According to r2SCAN shifted to the HSE06 gap, LaHfF7 [P21, No. 4] has a direct absorption edge (α = 1 μm⁻¹) of 9.30 eV, a calculated offset of the absorption onset above the band gap of 0.02 eV, a direct absorption edge (α = 10 μm⁻¹) of 9.41 eV, a linear absorption coefficient (direct transitions, 589 nm) of 0.00 per μm and an ideal solar cell efficiency η (thickness L = 0.5 μm, direct absorption) of 0.0 %. At the r2SCAN+U shifted to the HSE06 gap level, V2SiO4 [Pnma, No. 62] shows a direct absorption edge (α = 1 μm⁻¹) of 3.97 eV, a calculated offset of the absorption onset above the band gap of 0.96 eV, a direct absorption edge (α = 10 μm⁻¹) of 4.41 eV, a linear absorption coefficient (direct transitions, 589 nm) of 0.00 per μm and an ideal solar cell efficiency η (thickness L = 0.5 μm, direct absorption) of 0.3 %.